crystal; theory; remark; thermochemical threshold energy at 0 K [eV]
gas-phase ion-pair process e⁻ + ZrH3(SH) → ZrH3⁺ + SH⁻ + e⁻; CCSD(T)//ωB97X-D3(BJ); not checked against measurements; 9.23